Computed values

## kremersite ((NH$_{4}$)$_{2}$FeCl$_{5}$·H$_{2}$O)
r2SCAN+U+rVV10 results
⟨q$_{Bader}$⟩(N): -1.14 e
⟨q$_{Bader}$⟩(H): 0.52 e
⟨q$_{Bader}$⟩(Fe): 1.74 e
⟨q$_{Bader}$⟩(O): -1.24 e
⟨q$_{Bader}$⟩(Cl): -0.68 e

## MnCr$_{3}$Te$_{8}$ in R$\bar{3}$m
r2SCAN+rVV10 results
⟨q$_{Bader}$⟩(Mn): 0.82 e
⟨q$_{Bader}$⟩(Cr): 0.94 e
⟨q$_{Bader}$⟩(Te): -0.45 e

## BaMnAgP in P4/nmm
r²SCAN results
⟨q$_{Bader}$⟩(Ba): 1.26 e
⟨q$_{Bader}$⟩(Mn): 0.77 e
⟨q$_{Bader}$⟩(Ag): -0.46 e
⟨q$_{Bader}$⟩(P): -1.57 e

## Mg$_{2}$Pt$_{5}$ZnSi$_{2}$ in P4/mbm
r²SCAN results
⟨q$_{Bader}$⟩(Mg): 1.67 e
⟨q$_{Bader}$⟩(Pt): -1.20 e
⟨q$_{Bader}$⟩(Zn): 0.59 e
⟨q$_{Bader}$⟩(Si): 1.04 e